DFT results

r²SCAN gives Sm9Ga4 in I4/m a density ρ of 7.49 g cm⁻³, an energy above the convex hull of competing phases of 1 meV/atom and a N(E_F) of 0.74 per eV per atom. r²SCAN predicts that Y2SiO4(CO3) in P-1 has an enthalpy of formation of -3.11 eV/atom.